Calculated properties

Calculations on Cd2SiO4 (Fddd) with GW (G0W0@r2SCAN) yield a calculated lowest direct bandgap of 3.94 eV, a VBM quasiparticle weight Z of 0.78, a quasi-particle pole strength at the conduction band bottom of 0.84, a calculated electronic band gap Eg with SOC included of 3.80 eV and a calculated spin-orbit-corrected direct band-gap energy of 3.94 eV.
Calculations on Rh2TeO6 (#136) with r2SCAN yield an average Bader charge of Rh of 1.52 e, an average Bader charge of Te of 3.33 e and an average Bader charge of O of -1.06 e.
With r2SCAN + SOC, we obtain for SeF (P1) a valence-band spin splitting of 160 meV and a magnitude of the conduction-band spin splitting of 43 meV.
With r2SCAN+rVV10, we obtain for Tl2BeSnSe4 (I-4) an energy separation between the two highest valence bands of 0.63 eV.
With r2SCAN, we obtain for Ba2Cu5F14 (#15) a hole effective mass along the b axis of 14 m_e.
Calculations on C12H9ClN2O4 (P-1) with r2SCAN + SOC yield a valence-band spin splitting of 0.00 meV, a k-linear spin-splitting coefficient of the valence band of 0.00 eV Å, a magnitude of the conduction-band spin splitting of 0.00 meV and a conduction-band spin-splitting constant α of 0.00 eV Å.
Calculations on Li3Y3USe8 (#166) with r2SCAN+rVV10 yield a Li–Se nearest-neighbor distance of 2.83 Å, a U–Se nearest-neighbor distance of 2.84 Å and an Y–Se nearest-neighbor distance of 2.85 Å.
Calculations on TiWN2 (P4/mmm) with r2SCAN yield a product of resistivity and electron mean free path along the least favourable axis of 5.37 ×10⁻¹⁶ Ω m².
With r2SCAN, we obtain for BaSr3Zn4 (#123) a ħω_p of 4.20 eV, an rms Fermi velocity ⟨v_F²⟩^(1/2) of 5.56 ×10⁵ m/s, a bulk resistivity × electron mean free path of 16.8 ×10⁻¹⁶ Ω m², a plasma frequency along the direction where it is lowest of 4.01 eV, a maximum plasma frequency of 4.29 eV and a resistivity–mean free path product along the best axis of 16.3 ×10⁻¹⁶ Ω m².
With r2SCAN, we obtain for Fr2NaIrF6 (Fm-3m) a formation energy relative to the convex hull of 2 meV per atom, a mass density of 7.34 g/cm³ and a formation energy with SOC of -2.502 eV atom⁻¹.
Calculations on BaNiF5 (#71) with r2SCAN+U yield an abs(CQ) for Ni of 17.6 MHz and a highest-frequency Ni NQR line of 8.82 MHz.
Calculations on C7H5O2I (#4) with r2SCAN+rVV10 yield a H–O nearest-neighbor distance of 1.00 Å, a C–H nearest-neighbor distance of 1.08 Å, a C–O nearest-neighbor distance of 1.25 Å, a dNN(C–C) of 1.37 Å and a C–I nearest-neighbor distance of 2.12 Å.